## Gd2Zr2O7 (C2/m, #12)
r2SCAN meta-GGA results
closest Zr–O contact distance: 1.97 angstrom
closest Gd–O contact distance: 2.24 angstrom

## Ba2Sr(PO4)2 (R-3m, #166)
r2SCAN meta-GGA results
closest P–O contact distance: 1.53 angstrom
closest Ba–O contact distance: 2.55 angstrom
closest Sr–O contact distance: 2.64 angstrom

## gamma-BaAlF5
r2SCAN meta-GGA results
closest Al–F contact distance: 1.75 angstrom
closest Ba–F contact distance: 2.63 angstrom

## LiAg3O2 (Ibam, #72)
r2SCAN meta-GGA results
closest Li–O contact distance: 2.02 angstrom
closest Ag–O contact distance: 2.13 angstrom

## CuMnSbO6 (P42nm)
r²SCAN+U results
closest Mn–O contact distance: 1.88 angstrom
closest Cu–O contact distance: 1.96 angstrom
closest Sb–O contact distance: 1.97 angstrom

## cubic perovskite CsYbF3
r2SCAN meta-GGA results
closest Yb–F contact distance: 2.30 angstrom
closest Cs–F contact distance: 3.25 angstrom

## Mg4Rh7As6 (Im-3m)
r2SCAN meta-GGA results
closest Rh–As contact distance: 2.52 angstrom
closest Mg–Rh contact distance: 2.86 angstrom

## HfSeS (P3m1, #156)
r²SCAN+rVV10 results
closest Hf–S contact distance: 2.54 angstrom
closest Hf–Se contact distance: 2.67 angstrom

## Rb2HgF4 (I4/mmm, #139)
r2SCAN meta-GGA results
closest Hg–F contact distance: 2.24 angstrom
closest Rb–F contact distance: 2.70 angstrom

## Hg3AsS4Cl (P63mc, #186)
r²SCAN+rVV10 results
closest As–S contact distance: 2.28 angstrom
closest Hg–S contact distance: 2.46 angstrom
closest Hg–Cl contact distance: 2.95 angstrom

## HfTi2O6 (C2/m, #12)
r2SCAN meta-GGA results
closest Ti–O contact distance: 1.85 angstrom
closest Hf–O contact distance: 2.07 angstrom

## Ca3Bi2Te6 (R-3m, #166)
r²SCAN+rVV10 results
closest Bi–Te contact distance: 3.06 angstrom
closest Ca–Te contact distance: 3.16 angstrom

## beta-Li3AsO4
r2SCAN meta-GGA results
closest As–O contact distance: 1.69 angstrom
closest Li–O contact distance: 1.93 angstrom

## LiFeAs2O7 (C2, #5)
r²SCAN+U results
closest As–O contact distance: 1.66 angstrom
closest Fe–O contact distance: 1.95 angstrom
closest Li–O contact distance: 2.05 angstrom

## SrPdF6 (R-3, #148)
r2SCAN meta-GGA results
closest Pd–F contact distance: 1.91 angstrom
closest Sr–F contact distance: 2.45 angstrom

## Sr2P2O7 (Pnma)
r2SCAN meta-GGA results
closest P–O contact distance: 1.51 angstrom
closest Sr–O contact distance: 2.39 angstrom

## Sr2ZnAsP (Cmc21, #36)
r²SCAN+rVV10 results
closest Zn–P contact distance: 2.47 angstrom
closest Zn–As contact distance: 2.70 angstrom
closest Sr–P contact distance: 2.95 angstrom

## BaCoN3 (C2/m, #12)
r2SCAN meta-GGA results
NN N–N separation: 1.16 angstrom
closest Co–N contact distance: 1.69 angstrom
closest Ba–N contact distance: 2.75 angstrom

## AlGeTe3 (P-31m, #162)
r²SCAN+rVV10 results
NN Ge–Ge separation: 2.38 angstrom
closest Ge–Te contact distance: 2.58 angstrom
closest Al–Te contact distance: 2.84 angstrom

## Ni9O10 (P-1, #2)
r²SCAN+U results
closest Ni–O contact distance: 1.88 angstrom

## CmCl3 (P63/m, #176)
r2SCAN meta-GGA results
shortest Cm–Cl bond length: 2.87 angstrom

## LaTaO4 (P2/c, #13)
r2SCAN meta-GGA results
closest Ta–O contact distance: 1.87 angstrom
closest La–O contact distance: 2.42 angstrom

## orthorhombic CuS (Cmcm, #63)
r2SCAN meta-GGA results
NN S–S separation: 2.10 angstrom
closest Cu–S contact distance: 2.17 angstrom

## Pa2Ni3ZnGe4 (P-4m2, #115)
r2SCAN meta-GGA results
closest Ni–Ge contact distance: 2.29 angstrom
closest Zn–Ge contact distance: 2.45 angstrom
closest Pa–Ge contact distance: 3.11 angstrom